First-principles data

Calculations on Cr at the Σ3 (111)[1-10] symmetric tilt grain boundary of bcc Mo (substituting on the most open Mo site, one solute atom per 0.69 nm²) with r2SCAN meta-GGA (remark: this method missed its lab check) yield a segregation energy relative to a substitutional site in bulk Mo (negative = favorable segregation) of -0.21 eV.